DFT results

silicon dangling bond back-bonded to three oxygen atoms near the interface of SiO2 with Si0.75Ge0.25(001) coherently strained to Si, 3.6 Å into the amorphous SiO2 from interface 2, total charge 0, reaction: Si-Cl + H2O → Si-OH + HCl by RPBE (remark: one path at one site in one model; the reactants have a lower arrangement; not checked against measurements) -> energy of the initial state relative to the neutral passivated site alone and H2O in the gas 0.57 eV
α-cristobalite SiO2 cut along the (101) plane and hydroxylated to 4.9 Q³ Si–OH groups per nm², etch step (*O)3SiF + H2O(g) + H2O(g) → (*O)2SiF(OH) + *OH + H2O(g) (H2O breaking the Si-O back bond, with a second H2O as the proton's relay), lateral cell size: 1.63 nm² by r2SCAN+rVV10 (remark: not checked against measurements; a better way to the gas may need less) -> desorption energy of the gaseous product 0.47 eV
subsurface interstitial B under the Al-terminated RuAl(100) surface, 1.4 B atoms/nm², most stable site 2.15 to 4.3 Å deep by BEEF-vdW on rescaled rev-vdW-DF2 geometries (remark: the same calculation in rev-vdW-DF2 missed its lab check on pure metals) -> absorption energy (B taken from gaseous BH3 minus 3/2 H2, negative if exothermic) 0.08 eV, energy relative to B on the surface -0.66 eV
a shorted capacitor of tetragonal (P4mm) PbTiO3 (001) between SrO-ended SrRuO3(001) electrodes, 17 cation planes thick, ending in TiO2, cubic perovskite SrRuO3 strained to fit the film, abrupt single-domain model, with Sn in place of all the outermost cations at its top interface, polarized away from the top interface by LDA on r2SCAN+rVV10 geometries (remark: the same calculation in HSE06 missed its lab check; sensitive to spin; carriers spilled into the film in r2SCAN+rVV10, so barriers and fields reflect a pinned band edge, not the interface) -> electron barrier (interface that the polarization points away from) 0.92 eV, electron barrier (interface that the polarization points toward) -0.26 eV, hole barrier (interface that the polarization points away from) 0.63 eV, hole barrier (interface that the polarization points toward) 1.81 eV
m-HfO2, substitutional tungsten impurity at the hafnium site (W_Hf), net magnetization 2 μB (q = -2), 1 μB (q = -3), metastable geometry for q = -3 by HISS (remark: one charge is never the lowest (negative U); the same atoms are lower as another defect; the host also self-traps holes; such values missed their lab check) -> emission width at 0 K (hole capture at charge -3) 0.49 eV
two-atom system of uncharged Zn and Bi in free space, lowest state found, referenced to the free atoms by scalar-relativistic Hartree-Fock (remark: not checked against measurements) -> interaction energy (0.35 Å apart) 8678.1 eV, interaction energy (0.4 Å apart) 5981.9 eV, interaction energy (0.45 Å apart) 4240.7 eV, interaction energy (0.5 Å apart) 3038.5 eV, interaction energy (0.6 Å apart) 1606.0 eV, interaction energy (0.7 Å apart) 911.3 eV
fluorinated α-phase Al2O3(0001) with 15.3 F per square nanometre, reaction Al* + 3 F* + Zn(C2H5)2(g) → Al vacancy + AlF2(C2H5)(g) + ZnF(C2H5)(g) at a top Al atom (originally bonded to 3 O and 3 F), in-plane supercell area: 1.37 nm2 by RPBE//r2SCAN+rVV10 (remark: r2SCAN+rVV10 missed its lab check on which materials etch) -> overall reaction energy per atom removed 2.91 eV
the gas-phase reaction SnCl3(NHiPr) → SnHCl3 + HN=CMe2 by ωB97M-V//PBE0-D3(BJ) (remark: not checked against measurements) -> reaction enthalpy at 298 K 86.9 kJ/mol, Gibbs energy of reaction at 298 K and 1 bar 35 kJ/mol, Gibbs energy of reaction at 500 K and 1 bar -3 kJ/mol, Gibbs energy of reaction at 700 K and 1 bar -40 kJ/mol
low-density amorphous InGaZnO4 (5.53 g/cm³), O atom (neighbours Ga at 1.82 Å (which has 4 O), Zn at 1.95 Å (4 O), Ga at 1.96 Å (3 O); 3.04 Å from the defect) at an O vacancy (charge 0; the missing O was bonded to 1 In and 2 Ga; nearest metals Ga at 1.5 Å, In at 1.7 Å, Ga at 2.5 Å, Zn at 3.3 Å and In at 3.4 Å) by HSE06 ΔSCF on r2SCAN geometries (remark: not checked against measurements; a learned potential made the glass) -> core-level O 1s binding-energy shift (relative to its element's mean in the defect-free film) -0.19 eV
scission of CHCHCHCHC* into CHCCHCHC* and H* on γ-TiAl(110) terminated by Al by r2SCAN+rVV10//rev-vdW-DF2 (remark: the same calculation in rev-vdW-DF2 missed its lab check; the surface itself rearranges; the slab's lower magnetic state isn't used) -> activation barrier from the adsorbed reactant 1.53 eV
gaseous BiI3, name: bismuth triiodide by ωB97M-V//ωB97X-D3(BJ) (remark: not checked against measurements) -> vertical ionization energy 9.10 eV, adiabatic ionization energy (the cation is rearranged) 8.84 eV, adiabatic electron affinity 2.60 eV
the gas-phase ligand exchange Mo(N(CH3)2)4 + SiH2Cl2 → Mo(N(CH3)2)3Cl + SiH2ClN(CH3)2 by ωB97M-V//ωB97X-D3(BJ) (remark: not checked against measurements) -> reaction enthalpy at 298 K -45.4 kJ/mol, Gibbs energy of reaction at 100 °C and 1 bar -54.6 kJ/mol, Gibbs energy of reaction at 200 °C and 1 bar -56.9 kJ/mol, Gibbs energy of reaction at 300 °C and 1 bar -59.2 kJ/mol, Gibbs energy of reaction at 400 °C and 1 bar -61.3 kJ/mol
gas-phase reaction ZrCl3(NEt2) → ZrCl3(NHEt) + C2H4 by transition-state theory on ωB97M(2)//PBE0-D3(BJ) (remark: not checked against measurements) -> log10 of the high-pressure rate constant in s⁻¹ (200 °C) -20.4, log10 of the high-pressure rate constant in s⁻¹ (300 °C) -14.4, log10 of the high-pressure rate constant in s⁻¹ (400 °C) -10.1
initially bare Si0.5Ge0.5(100), with buckled dimers (p(2×2)), after adsorbing 4.9 HF per nm², removal of one surface atom as GeH(g), 1.23 nm² cell by r2SCAN+rVV10 (remark: not checked against measurements; a rebuilt layer, which a real surface needn't reach; an upper bound; one random arrangement of the alloy) -> removal energy (at the easiest site found, with any ligands taken from the surface) 4.95 eV
SiC (space group P6_3mc), (0001) extrinsic stacking fault by DFT (r2SCAN) (remark: not checked against measurements) -> fault energy -56.9 mJ/m², fault energy before relaxation -54.2 mJ/m²
β-Ga2O3 (space group C2/m), substitutional calcium impurity at the gallium site (Ca_Ga), Ga_oct site, charge state -1, n_def = 1 × 10²⁰ cm⁻³, scattering by free carriers not included by r2SCAN + T-matrix and Boltzmann transport (remark: this method missed its lab check on dopants that give free carriers; the defect's scattering is probably a little low; the longest shear waves are probably too slow) -> mean phonon-defect scattering rate from the force-constant change alone (1 THz) 0.26 ns⁻¹
zinc-blende ZnS(110), with one H2S for each top Zn, a third of them split into SH and H, surface S atom (bonded to 4 Zn; 3.8 Å below the surface's top heavy atom) by r2SCAN+rVV10 (remark: the surface is metastable, as it has a lower form) -> shortest bond length S-Zn 2.31 Å, longest bond length S-Zn 2.36 Å
Cu (space group Fm-3m), isolated 0.89 nm thick (100) slab, thickness of 5 atomic planes by RPBE on rescaled r2SCAN geometries -> density of states at the Fermi level 0.317 states/(eV atom)
amorphous Rh65N35, melt-quenched by DFT (PBEsol) (remark: some light atoms bonded to each other; partly a metal with trapped N2 molecules; not fully relaxed; a learned potential made the glass) -> typical distance from N to the nearest N 2.78 Å, typical distance from N to the nearest Rh 1.92 Å, typical distance from Rh to the nearest Rh 2.63 Å
silicon substituting for copper at the Σ5 (310)[001] symmetric tilt grain boundary in θ-CuAl2, 1 solute atom per 0.91 nm² by RPBE (remark: not checked against measurements) -> Rice-Wang change in the work of separation per solute atom (negative if embrittling) (solute at its most stable site on either fracture surface) -0.75 eV
interstitial Na in a-SiCN:H with 39 at.% H, 0 charge state, average over supercells by HSE06 on r2SCAN geometries (remark: not checked against measurements; the glass is a bond-switching model; charge or spin leaves the guest in some cells) -> barrier to migrate 10 Å from its lowest site 0.90 eV
rock-salt ZrN (space group Fm-3m), defect pair of a zirconium-site vacancy and a substitutional tantalum impurity at the zirconium site (V_Zr–Ta_Zr), most stable configuration on the diffusion path by DFT (PBEsol) (remark: a rival form or path lies close; not checked against measurements) -> relaxation volume -6.0 Å³
added oxygen atom in amorphous W2N, mean over cells, most stable site half filled in equilibrium with ideal triplet O2 gas by DFT (r2SCAN) (remark: not checked against measurements; a cell of the glass isn't fully settled; a learned potential made the glass) -> log10 of the gas pressure in bar (25 °C) -92.5, log10 of the gas pressure in bar (100 °C) -72.0, log10 of the gas pressure in bar (400 °C) -35.6
In2O3 (Ia-3) with Ge on 6.25% of the In sites (1.9×10²¹ cm⁻³), periodic array of neutral dopants, site beside 6 O, at the undoped r2SCAN lattice, site symmetry -3, no spin-orbit coupling by TASK on r2SCAN geometries (remark: the same calculation in HSE06 missed its lab check; another form is close in energy, and other methods may prefer it) -> calculated change in the band gap on doping (between the host-like band edges) -0.224 eV
copper at the Σ7 (321)[-111] symmetric tilt grain boundary in fcc rhodium, 1 solute atom per 0.81 nm² by RPBE (remark: only its sign in r2SCAN was checked against measurements) -> Rice-Wang change in the work of separation per solute atom (negative if embrittling) (solute at its most stable site on either fracture surface) -0.57 eV
hydroxylated In2O3 (bixbyite) (111), 3.4 bridging OH/nm^2, reaction O-ZnEt* + H2O → O-Zn(OH)* + C2H6 (co-reactant's ligand exchange; following O-H* + ZnEt2 → O-ZnEt* + C2H6; the grafted Zn is bonded to one O and one OH of the surface), 1.78 nm² simulation cell by transition-state theory on RPBE//r2SCAN+rVV10 (remark: r2SCAN+rVV10 missed its lab check on barriers) -> log10 of the rate of crossing the barrier in s⁻¹ (from the gas at 1 Torr, per free site, 100 °C) -13.2, log10 of the rate of crossing the barrier in s⁻¹ (from the gas at 1 Torr, per free site, 200 °C) -10.1, log10 of the rate of crossing the barrier in s⁻¹ (from the gas at 1 Torr, per free site, 300 °C) -8.0, log10 of the rate of crossing the barrier in s⁻¹ (from the gas at 1 Torr, per free site, 400 °C) -6.6, log10 of the rate constant of crossing the barrier in s⁻¹ (from the adsorbed state, 100 °C) -7.1, log10 of the rate constant of crossing the barrier in s⁻¹ (from the adsorbed state, 200 °C) -2.9
amorphous GaZnO_x (Ga/Zn = 1/5), 10 O atoms (those within 4 Å of the defect) at an O vacancy holding one H (charge +1; as H on metal; the missing O was bonded to 2 Ga and 1 Zn; nearest metals Ga at 1.7 Å, Zn at 1.8 Å, Ga at 3.0 Å, Zn at 3.5 Å and Zn at 3.5 Å) by DFT (r2SCAN) (remark: not checked against measurements; a learned potential made the glass; includes a lasting rearrangement of the glass; without the cell's charged background, about 0.2 eV higher per unit of positive charge) -> mean initial-state O 1s binding-energy shift (relative to the same atoms without the defect) -0.10 eV
the gas-phase reaction CHF3 → CHF2 + F by a collision-limit estimate on ωB97M(2)//PBE0-D3(BJ) (remark: not checked against measurements) -> log10 of an upper bound on the high-pressure rate constant in s⁻¹ (200 °C) -40.1, log10 of an upper bound on the high-pressure rate constant in s⁻¹ (300 °C) -29.9, log10 of an upper bound on the high-pressure rate constant in s⁻¹ (400 °C) -22.8
Si-substituted wurtzite ZnO (cation-site fraction 4.17%) with compensating cation vacancies (cation-site fraction 4.17%), 0 GPa, Zn44Si2O48 quasirandom supercell, single configuration, one polar domain by DFT-LDA (remark: not checked against measurements) -> elastic constant C11 192 GPa, elastic constant C12 115 GPa, elastic constant C13 102 GPa, elastic constant C33 210 GPa, elastic constant C44 36 GPa
single Cu-for-Pt substitution 1.0 Å under the terminating Si plane of PtSi(011), shortest axis b, longest axis c by rev-vdW-DF2 (remark: this method missed its lab check on pure metals) -> substitution energy (Cu taken from solid Cu, Pt returned to solid Pt) 1.42 eV, segregation energy (from the like site 4.0 Å deep, negative if this site is favored) 0.02 eV
bare TiN (100) substrate, N atom (bonded to 2 C and Si, and to Ti of the surface) of intact adsorbed SiMe3(NMe2), at a coverage of 0.86/nm² by RPBE ΔSCF on r2SCAN+rVV10 geometries (remark: not checked against measurements; the hole is probably overscreened in this small cell) -> core-level N 1s binding-energy shift (relative to N bonded to 2 C and Si in gaseous SiMe3(NMe2), after adding the adsorbate-free surface's work function) -0.58 eV
C (space group Fd-3m), knocked-on carbon atom, coordination 4 C, 184-atom box, 0 K, recoil angle ≈3° to [100] and 52° to a PKA-to-neighbor bond vector, impact parameter b = 0.2 Å for C 3.5 Å ahead by r2SCAN molecular dynamics (remark: not checked against measurements) -> energy stored in the relaxed damage (after a recoil of 35.7 eV) 18.72 eV